1. α-gallium mononitride, Bi_Ga center, charge state +2, free-carrier scattering neglected, defect concentration 1 × 10²⁰ cm⁻³, T = 300 K, RTA: r2SCAN + T-matrix and Boltzmann transport (remark: this method missed its lab check on dopants that give free carriers; the defect's scattering is probably a little low) 50% accumulation frequency of the lattice thermal conductivity 2.0 THz, MFP below which phonons contribute 50% of the lattice thermal conductivity 360 nm
2. zinc blende indium monophosphide in F-43m, no. 216, P_i center, total magnetic moment 0 μB for q = +3 and 1 μB for q = +2: r2SCAN (remark: one charge is never the lowest (negative U); such energies were too low in their lab check) vertical emission energy for radiative capture of an electron by the defect in charge state +3 0.35 eV, vertical optical ionization energy, hole to the valence band, initial charge state +3 0.68 eV
3. reaction Ru(acac)2(CO)2* → Ru(CH3C(O)CC(CH3)O)(acac)(CO)2* + H* on Al-terminated RuAl(100) precovered with 11.2 H per nm², 1.61 nm² cell, acac: acetylacetonate: harmonic transition-state theory on r2SCAN+rVV10//rev-vdW-DF2 (remark: the same calculation in rev-vdW-DF2 missed its lab check on clean surfaces' barriers; the barrier may be far too high, as the path may not begin at the reactant's lowest pose; any barrier to entering the layer is left out; may be too fast, as any rise to the separated fragments isn't counted) log₁₀ of the reaction probability per gas-surface collision at 300 °C, without blocking by the layer 0.0
4. cubic gallium monoarsenide in F-43m, no. 216, H_i at the As core of the full 60° dislocation, Burgers vector 1/2⟨110⟩, line along ⟨110⟩, glide plane (111), core structure: glide set, with a 5/7 ring and a single period, one defect per 16.0 Å of line: dielectric-dependent r2SCAN hybrid on r2SCAN geometries (remark: the same calculation in r2SCAN missed its lab check in Si; includes the potential of a charged line, which depends on the cell) Eb to the dislocation (q = +1, Eb > 0 attractive) 1.39 eV
5. hexagonal hafnium diboride in P6/mmm, no. 191, F_i center, most favorable position, F surrounded by 3 Hf and 8 B atoms: r2SCAN d_min(F-Hf) 1.98 Å, d_min(F-B) 2.02 Å, shortest distance from F to any B site of the undistorted host lattice 1.74 Å
6. HfO2 in Pca21, Sc on Hf's site, charge +1, spin 1, about C1 symmetry: DD-PBE0 on HSE06 geometries (remark: a lower, rearranged state exists; the electron may be partly the host's own) total spin population on the Hf atoms -0.06 electrons, total spin population on the O atoms 2.07 electrons, total spin population on the Sc atoms -0.02 electrons
7. Nb monomer at a close-packed step on W(110): r2SCAN+rVV10 (remark: this method missed its lab check on metal adatoms; the slab's magnetism may be an artefact) adsorption energy at the step foot, relative to the free atom (negative = bound) -7.163 eV
8. clean rutile TiO2 (110) surface, ordered monolayer of the thiol C6H6S (R-SH → RS* + H*, R = phenyl, H* on a surface anion), 3.49 molecules/nm², 2 per cell: BEEF-vdW on rev-vdW-DF2 geometries (remark: this kind of calculation missed its lab check; sensitive to the slab's thickness; such changes were mostly too negative; protons moved, so the layer isn't quite the equation's product) work function change upon coating (vacuum level shift, no band bending) -0.98 eV
9. hexagonal lanthanum sesquioxide in P-3m1, no. 164, nearest-neighbor Y_La–Sr_La pair, charge 0, spin 1/2, about C1 symmetry, nucleus: La with 7 O at 2.32 to 2.79 Å, 4.77 Å from the atom with the most spin: PBEsol on HSE06 geometries (remark: a lower, rearranged state exists) spin density integrated over the atom's Voronoi cell 0.003 electrons
10. O-substituted 4H-SiC (P63mc, 2.78% of C atoms replaced, dopant density 1.3×10²¹ cm⁻³), periodic array of neutral dopants, site beside 4 Si (quasi-cubic), at the undoped r2SCAN lattice, site symmetry m: r2SCAN (remark: not checked against measurements; another form is close in energy, and other methods may prefer it) mean nearest-neighbour distance of oxygen 2.034 Å, minimum nearest-neighbor bond length d_min of O 1.676 Å, longest bond distance from O to its first coordination shell 2.389 Å, off-site displacement of the oxygen atom 0.70 Å, ⟨dNN⟩ of the replaced atom in the pure host 1.887 Å, average relative change in lattice parameter for an unconstrained cell 0.131 %
11. the reaction AlH2(N(CH3)2)* → AlH2* + N(CH3)2* on Al/Cu-terminated θ-CuAl2(101): rev-vdW-DF2 (remark: this method missed its lab check) barrier height from the adsorbed reactant to the transition state 0.73 eV, Ea,app (from the gas-phase reactant) -1.27 eV
12. aqueous-phase displacement of H2O from the [Ru(H2O)6]²⁺ ion by I⁻ to form [RuI(H2O)5]⁺: r2SCAN-D4/SMD//B3LYP-D4 with no outer waters (remark: the same calculation in ωB97M-V/SMD missed its lab check; the method's mean absolute error on like measurements is 10.1 log units) log10 of the complex formation constant at 25 °C 7.9
13. monoclinic ZrO2 in P21/c, Cl on O's site next to Mg on Zr's site, charge -2, spin 1/2, on the O site with 3 Zr at a mean 2.09 Å, about C1 symmetry, nucleus: Zr with 6 O at 2.12 to 2.29 Å and 1 Cl at 2.48 Å, with the most spin: DD-PBE0 on HSE06 geometries spin density integrated over the atom's Voronoi cell 0.353 electrons
14. Zr(CH3)I3 at Al-terminated ZrAl3(110) (D0₂₃ phase): r2SCAN+rVV10//rev-vdW-DF2 (remark: the same calculation in rev-vdW-DF2 missed its lab check) formation energy referenced to solid Zr and gas-phase CH4, HI and H2 -6.27 eV
15. the gas-phase protolysis Mo(CH2CHCH2)Cp(CO)2 + CH3CH(CH3)OH → Mo(CH3CH(CH3)O)Cp(CO)2 + CH3CHCH2: ωB97M-V//ωB97X-D3(BJ) (remark: this method missed its lab check on activation energies) Δ‡H at 298 K (singlet PES, referenced to separated reactants) 91.2 kJ mol⁻¹
16. amorphous InGaZnO4 surface with 6.9 OH groups per nm², band of the antisymmetric deformation of SiH3 bonded to O (mixed with the bend of OH bonded to Ga and In; the higher in wavenumber of 2 such; one mode per cell) at the reacting site after the step O-H* + SiH3(NiPr2) → O-SiH3* + HNiPr2, lateral cell size 1.2 nm²: r2SCAN+rVV10 (remark: such values missed their lab check in r2SCAN+rVV10; one small patch, and a learned potential made the glass; the product may have lower forms) harmonic vibrational wavenumber ν̃ 975 1/cm, ω_harm (D in place of H) 709 1/cm
17. the reaction Ni(dmap)2* → Ni(CH3N(CH3)CH2C(CH3)O)(dmap)* + H* on Ni/Si-terminated NiSi(111) precovered with 2.6 N(CH3)2 per nm², 1.54 nm² cell, dmap: 1-dimethylamino-2-propoxide: rev-vdW-DF2 (remark: this method missed its lab check on clean surfaces' barriers; the layer rearranges into a higher form than its reference, and a lower one may exist; a lower path, on which other bonds change too, may exist) barrier height from the adsorbed reactant to the transition state 2.17 eV
18. the gas-phase dissociation ScCl2(NEt2)⁺ → ScCl2⁺ + NEt2: ωB97M-V//ωB97X-D3(BJ) (remark: not checked against measurements) D(0 K) 3.16 eV
19. corundum (aluminum(III) oxide), nearest-neighbor Mg_Al–C_Al pair, charge +1, spin 1/2, about C1 symmetry, nucleus: O with 2 Al at 1.82 to 1.91 Å and 1 Mg at 1.96 Å, with the most spin: HSE06 smallest-magnitude principal value of the ¹⁷O hyperfine tensor 77.2 MHz, ¹⁷O A-tensor eigenvalue of intermediate magnitude 78.1 MHz, oxygen-17 hyperfine interaction tensor eigenvalue farthest from zero -297 MHz, A_iso^core(¹⁷O) 104 MHz
20. clean Rh(111), band of the antisymmetric C-H stretch of CH3 bonded to In (4 modes per cell) at the reacting site after the step InMe3 → InMe2* + Me*, lateral cell size 1.0 nm²: rev-vdW-DF2 (remark: the product may have lower forms) bond length averaged over the stretching bonds 1.100 Å
21. cobalt replacing aluminum at a Σ9 (221)/[1-10] symmetrical tilt grain boundary in NiAl with the CsCl structure, GB solute coverage = 1.35 atoms nm⁻²: r2SCAN + Landauer transport (remark: this method missed its lab check on pure metals' clean boundaries; a lower structure may exist; what a magnetic solute adds depends strongly on the functional; may not be converged) specific resistance of the spin-up channel 2.21 fΩ m², spin-down specific resistance 2.58 fΩ m²
22. protolysis of Rh(MeCp)(C6H8) with HCOOH in the gas phase, yielding Rh(HCOO)(C6H8) + MeCpH, MeCpH: 1-methylcyclopentadiene, chd: 1,3-cyclohexadiene: PBE0-D3(BJ)//ωB97X-D3(BJ) (remark: the same calculation in ωB97M-V missed its lab check on transition metals' reaction enthalpies) molar reaction enthalpy ΔrH at T = 298 K 100.9 kJ mol⁻¹
23. bare Ir(111), band of the bend of IrH bonded to 9 Ir (the lower in wavenumber of 2 such; one mode per cell) at the reacting site after the step H2O → OH* + H* (H2O dissociates at a bond to H), 1.0 nm² cell: PBEsol (remark: such values missed their lab check in r2SCAN+rVV10; the product may have lower forms) harmonic vibrational wavenumber ν̃ 365 1/cm
24. substitutional lead at the Σ7 (321)[-111] symmetric tilt grain boundary of fcc Au, 44-site bicrystal, 5.1 Å wide at its narrowest, GBs every 12 Å, one Pb atom per 0.32 nm² of GB, strained along the GB normal at 0 K with lateral lattice constants fixed, ε = 0 at the pristine bicrystal length, positive = tensile: PBEsol (remark: a rearranged structure's, as it has already given way in part) normal component of stress at 27% extension 9.7 GPa, normal component of stress at 30% extension 7.5 GPa